Calculated properties

crystal	system	method	H-Hf-H bond angle [degrees]
gaseous HfCp2H2	name: bis(cyclopentadienyl)dihydridohafnium	ωB97X-D3(BJ)	104